Ni2SeTe2 (P-1), (001) surface, 19.9 Å film by HSEsol (remark: doubtful: it includes the strain energy of another functional's geometry) => surface energy 0.22 J/m2
Mn2Cr3AlSe8 (R-3m) by DFT-r2SCAN => largest spin moment on one atom 4.378 μB
NaAlSe2 (C2/m), (001) surface, 16.9 Å film by DFT-r2SCAN => electron affinity 3.32 eV
Sr2Pd3AgBi4 (No. 115), neutral Ag interstitial, 30 atoms/cell by DFT-r2SCAN => largest shift of a host atom 0.545 Å
(100)-oriented Ru4NiSi5 surface (No. 12), film thickness 11.7 Å by DFT-r2SCAN => surface energy 1.49 J/m2
Rb4CuSi2O7 (No. 2), neutral Rb-site vacancy (11-fold site), vs. pure elements, 28 atoms/cell by MACE-MPA-0 (machine-learned potential) => formation energy 2.69 eV
Au4GeBi2 (P21/m), (010) surface, 9.2 Å film by DFT-PBEsol => surface energy 0.70 J/m2
TaPt8 (I4/mmm), (110) surface, 17.7 Å film by WC => work function 5.23 eV